Calculated properties

Compound; Symmetry; Functional; Remark; Result
Cd(OH)F; #19; r2SCAN+rVV10; -; "E_ST (hole) 0.51 eV; single-particle level of the hole polaron measured from the VBM 1.34 eV"
YAlO3; R-3c; r²SCAN; -; "E_ST (hole) 0.47 eV; single-particle level of the hole polaron measured from the VBM 1.54 eV"
NaCaVO4; Cmcm; r²SCAN; -; "E_ST (hole) 0.70 eV; single-particle level of the hole polaron measured from the VBM 1.78 eV"
ZnBe2O3; #119; r²SCAN; -; "E_ST (hole) 0.32 eV; single-particle level of the hole polaron measured from the VBM 0.85 eV"
AgCd2AlS4; #121; r²SCAN; no self-trapped carrier was found; E_ST (hole) 0.00 eV
Y2TeO6; #150; r²SCAN; -; "E_ST (hole) 0.82 eV; single-particle level of the hole polaron measured from the VBM 2.12 eV"
SrO2; #139; r²SCAN; -; "E_ST (hole) 1.01 eV; single-particle level of the hole polaron measured from the VBM 2.78 eV"
CsSi2BO6; #142; r²SCAN; -; "E_ST (hole) 0.79 eV; single-particle level of the hole polaron measured from the VBM 2.33 eV"
Sn2(BF4)F3; Pnma; r2SCAN+rVV10; -; "E_ST (hole) 1.23 eV; single-particle level of the hole polaron measured from the VBM 3.08 eV"
Mg7Sn8GeF48; #148; r²SCAN; -; "E_ST (hole) 1.65 eV; single-particle level of the hole polaron measured from the VBM 3.17 eV"
beta-AlH3; -; r²SCAN; no self-trapped carrier was found; E_ST (hole) 0.00 eV
aragonite (CaCO3); -; r²SCAN; -; "E_ST (hole) 0.83 eV; single-particle level of the hole polaron measured from the VBM 2.15 eV"